Task: estimate the DFT (r2SCAN) result for orthorhombic CaTiO3 in Pnma (face: (0 0 1)).
Answer: share of the equilibrium shape on {001} 0.0 %

Task: estimate the DFT (r2SCAN) result for Na3OsO4(OH)2 in P2_1/m.
Answer: bulk modulus 43 GPa

Q: What does r2SCAN+rVV10 give for CsYbS2 in P6_3/mmc?
A: The largest atomic moment is 0.77 μB, the magnetisation is 0.00 T, the size of the spin polarisation at Fermi level is 0.00 % and the lead of parallel spins over the best other order is -7 meV per magnetic atom.

Task: estimate the DFT (r2SCAN) result for the (31-1) facet of monoclinic BaBiO3 in C2/m.
Answer: surface energy 0.63 J/m2